First-principles data

hexagonal CdS
functional: r2SCANh
calculated band gap Eg: 2.29 eV
experiment: band gap = 2.4 eV (greenockite)